DFT results

Formula & Symmetry & Theory & Wavelength of the reflectance dip [nm] & Reflectance R(λ_dip) [%] \\
\hline
Ga3 In1 Mg4 & #123 & DFT (r2SCAN) & 530 & 32 \\
Cu1 Ni2 Sc3 & #123 & DFT (r2SCAN) & 570 & 33 \\
Ag1 Mn7 O12 & #204 & r²SCAN+U & 520 & 18 \\
Cu1 In6 La1 & #123 & DFT (r2SCAN) & 670 & 62 \\
B2 Ce1 Ir2 & #70 & DFT (r2SCAN) & 580 & 37 \\
Ca5Pb3 & P63/mcm & DFT (r2SCAN) & 580 & 42 \\
Ca1 Cu2 Zn4 & #139 & DFT (r2SCAN) & 610 & 51 \\
AgAu2 & I41/amd & DFT (r2SCAN) & 450 & 38 \\